1. γ-CsPbI3, (010) surface, 9.5 Å film: DFT-LDA (remark: doubtful: it includes the strain energy of another functional's geometry) surface energy per unit area 0.2 J/m2
2. Zn2InSb2 (#164), (11-20) surface, 8.6 Å film: r2SCAN meta-GGA surface energy per unit area 0.4 J/m2
3. Ni2AgIn2 (#164), (11-20) surface, 8.6 Å film: DFT (PBEsol) surface energy per unit area 1.1 J/m2
4. La2IrPd (#225), (110) surface, 7.6 Å film: PET-OMAD-S (machine-learned potential) surface energy per unit area 0.9 J/m2
5. Mg2Ge (#189), (10-10) surface, 6.2 Å film: DFT (PBEsol) surface energy per unit area 1.0 J/m2
6. V2IrC (#160), (11-20) surface, 8.5 Å film: DFT (PBEsol) surface energy per unit area 3.5 J/m2
7. Au8Zn2Sn (#12), (100) surface, 7.1 Å film: DFT (PBEsol) surface energy per unit area 1.1 J/m2
8. TiCu2 (#191), (10-10) surface, 7.3 Å film: DFT (PBEsol) surface energy per unit area 2.4 J/m2
9. ordered Zr0.5Ti0.5Pd (#123), (110) surface, 10.8 Å film: SevenNet-l3i5 (machine-learned potential) surface energy per unit area 1.1 J/m2
10. Ca2AgCu2 (#15), (010) surface, 5.6 Å film: HSEsol (remark: doubtful: it includes the strain energy of another functional's geometry) surface energy per unit area 0.8 J/m2
11. Sc6As5Se (#12), (010) surface, 11.5 Å film: r2SCAN+rVV10+SOC (remark: doubtful: it includes the strain energy of another functional's geometry) surface energy per unit area 1.8 J/m2
12. Ti3FeN (#63), (110) surface, 8.6 Å film: PET-OMat-S (machine-learned potential) surface energy per unit area 2.1 J/m2
13. Fe5Pt2PdNi2 (#123), (110) surface, 3.7 Å film: DFT (PBEsol) surface energy per unit area 2.4 J/m2
14. NbCoP (#189), (10-10) surface, 20.8 Å film: HISS (remark: doubtful: it includes the strain energy of another functional's geometry) surface energy per unit area 3.1 J/m2
15. YPo (#225), (001) surface, 6.2 Å film: HSE06 hybrid DFT (remark: doubtful: it includes the strain energy of another functional's geometry) surface energy per unit area 0.1 J/m2
16. ordered Ta0.625Nb0.375 (#123), (110) surface, 9.3 Å film: DFT (PBEsol) surface energy per unit area 2.5 J/m2
17. Nb2TiMoC4 (#119), (100) surface, 6.6 Å film: HSE06 hybrid DFT (remark: doubtful: it includes the strain energy of another functional's geometry) surface energy per unit area 1.5 J/m2
18. TaRhAl2 (P4/mmm), (110) surface, 8.3 Å film: DFT (PBEsol) surface energy per unit area 2.2 J/m2
19. CaPbO3 (Pnma), (001) surface, 5.7 Å film: r2SCAN+rVV10 surface energy per unit area 1.2 J/m2
20. HfZr3Nb (#2), (010) surface, 14.0 Å film: HSE06 hybrid DFT (remark: doubtful: it includes the strain energy of another functional's geometry) surface energy per unit area 1.8 J/m2
21. BaCrO4 (I41/amd), (110) surface, 8.3 Å film: DFT (PBEsol) surface energy per unit area 0.3 J/m2
22. BaLaNO (#29), (100) surface, 7.4 Å film: optB88-vdW (remark: doubtful: it includes the strain energy of another functional's geometry) surface energy per unit area 0.9 J/m2
23. Sc4TiAs5 (#87), (100) surface, 8.4 Å film: DFT (PBEsol) surface energy per unit area 1.1 J/m2
24. SmRh (Pm-3m), (110) surface, 4.8 Å film: HSE06 hybrid DFT (remark: doubtful: it includes the strain energy of another functional's geometry) surface energy per unit area 0.4 J/m2
25. TaB (#63), (100) surface, 6.5 Å film: DFT (PBEsol) surface energy per unit area 4.5 J/m2
26. ScNiCu (#107), (110) surface, 9.0 Å film: r2SCAN meta-GGA surface energy per unit area 1.4 J/m2
27. MgV2Se4 (#12), (010) surface, 6.8 Å film: PET-OMat-S (machine-learned potential) surface energy per unit area 0.5 J/m2
28. LiBaBi (#194), (11-20) surface, 5.0 Å film: DFT (PBEsol) surface energy per unit area 0.6 J/m2
29. GaAl2N3 (#9), (010) surface, 4.7 Å film: rev-vdW-DF2 (remark: doubtful: it includes the strain energy of another functional's geometry) surface energy per unit area 2.4 J/m2
30. TlGaO2 (#46), (010) surface, 8.0 Å film: DFT (PBEsol) surface energy per unit area 0.8 J/m2
31. ordered AlP0.8Sb0.2 (#8), (010) surface, 4.0 Å film: PET-OMat-S (machine-learned potential) surface energy per unit area 0.6 J/m2
32. Na4SnSe4 (#114), (001) surface, 7.3 Å film: PET-MAD-S 1.6 (machine-learned potential) surface energy per unit area 0.3 J/m2